Calculated properties

| Crystal | Space group | System | Theory | Minimum Bi–N interatomic distance in charge state -1 [angstrom] | Displacement of Bi from the lattice site in charge state -1 [angstrom] | Minimum Bi–N interatomic distance in charge state -2 [angstrom] | Displacement of Bi from the lattice site in charge state -2 [angstrom] |
|---|---|---|---|---|---|---|---|
| Al7BN8 | Cm | Bi on Al's site, an ordered alloy, on the 4b site with 4 N neighbours at a mean 1.88 Å | DD-RSH-CAM | 2.15 | 0.23 | 2.17 | 0.29 |